DFT results

With r²SCAN with a full core hole, we obtain for an O atom (neighbours Ga at 1.85 Å (which has 4 O), Zn at 2.01 Å (3 O), In at 2.06 Å (4 O)) in low-density non-crystalline InGaZnO4 (mass density 4.75 g/cm³) (pristine, quenched model 2, 1 eV broadening, energies calibrated against the measured ZnO peak) (remark: not checked against measurements; a learned potential made the glass) a σ_peak (O K-edge absorption, 1st of 2 peaks) of 0.74 Mb and an O K-edge absorption cross section at the 2nd of 2 peaks of 1.04 Mb.

With r²SCAN+rVV10, we obtain for a substrate-free brookite-type TiO2 film ((111) orientation, 5 cation layers) (hkl relative to a 9.2 Å × 5.4 Å × 5.1 Å cell, unpassivated) (remark: not checked against measurements) a γ_surf (mean of both faces) of 1.22 J/m^2 and an absolute electrostatic potential energy difference between the vacuum regions on either side of the slab of 0.00 eV.

Calculations on the reaction CH3NH* → CH2NH* + H* on Si-terminated PtSi(011) (axes b < a < c) with rev-vdW-DF2 (remark: this method missed its lab check) yield a forward activation barrier from the adsorbed reactant of 0.85 eV.

With r²SCAN+rVV10 with HSE06 band edges, we obtain for the Al_i defect in triclinic ordered GeSe0.75S0.25 in P-1, #2 (ordered compound, μi set to the pure elements) (remark: a lower state may be missing; not checked against measurements) a defect formation enthalpy with the Fermi energy at midgap of 0.57 eV and a q minimizing the formation energy E_f(q) at EF = Eg/2 above the VBM of 1 e.

Calculations on wurtzite AlN with B on 16.7% of the cation sites ((0001) film at +3% biaxial strain, one quasi-random Al40B8N48 cell, single domain) with PBEsol (remark: not checked against measurements) yield an elastic stiffness constant C11 of 309 GPa, an elastic stiffness constant C12 of 81 GPa, an elastic stiffness constant C13 of 108 GPa, an elastic stiffness constant C33 of 297 GPa and an elastic stiffness constant C44 of 127 GPa.

With rev-vdW-DF2, we obtain for S_Ni in NiSi(111) (Ni/Si-terminated, site depth 4.0 Å) (lattice parameters b < a < c) (remark: this method missed its lab check on pure metals) a S-for-Ni replacement energy (reservoirs: gaseous H2S minus H2, ferromagnetic bulk Ni) of 2.80 eV.

With HSE06, we obtain for Si on Zn's site near the interface of amorphous HfO2 on amorphous InGaZn4O7 (2.3 Å into the amorphous InGaZn4O7 from interface 1) (remark: one site in one model; shallow levels aren't counted) a stable charge q between the valence and conduction band edges of a-InGaZn4O7 of 2 e.

With rev-vdW-DF2, we obtain for CH3CC adsorbed on Si-terminated IrSi(011) (axes b < a < c) (remark: this method missed its lab check) an E_f (vs. CH4(g), H2(g)) of 3.51 eV.

With transition-state theory on r²SCAN+rVV10, we obtain for the reaction MoCl5 → MoCl4* + Cl* at a full inhibitor layer of 1-hexene (bound by BuCHCH2 → C6H11* + ½ H2; 3.4 per nm²) on bare W(110) (1.48 nm² cell, gas at 10 Pa) (remark: not checked against measurements; from a constrained structure, not a true saddle; the inhibitors move aside, over an unknown barrier; the rate leaves out the wait in a deeper state, so may be far too fast; the top may be a constrained point on the way into the layer; with estimated vibrations) a lg of the reactive collision probability at the surface at 400 °C of 0.0.

Calculations on the Rh_Si defect in cubic cobalt monosilicide (CoSi) in P2_13, #198 with PBEsol + defect scattering theory (remark: not checked against measurements; only the initial slope, as a whole at.% may add far less; may not be converged with the cell's size; it's magnetic in only some functionals) yield a Δρ0/c in the dilute limit of 826 μΩ cm per at.%.

With r2SCAN, we obtain for interstitial hydrogen in amorphous gallium zinc oxide (Ga:Zn = 2:1) (remark: a learned potential made the glass; not checked against measurements) a std. dev. over sites of the lowest single-hop barrier for the proton to move to another O, charge +1 of 0.35 eV and a σ_sites of the minimum single-hop barrier for H moving from a metal to a hydroxyl, q = -1 of 0.42 eV.

With transition-state theory on optB88-vdW//r²SCAN+rVV10, we obtain for RuO4 adsorbed on a full inhibitor layer of trimethoxy(propyl)silane (bound by Si(nPr)(OMe)3 + H* → SiC5H13O2* + CH4O; 2.8 per nm²), less one molecule per cell, on amorphous SiO2 with 4.1 OH/nm² (surface cell area 1.45 nm², p = 10 Pa) (remark: not checked against measurements; one patch of a glass that a learned potential made; the slab has a lower form; with estimated vibrations) a log10 θ_mol,eq (fractional, non-reactive) at 250 °C of -4.8.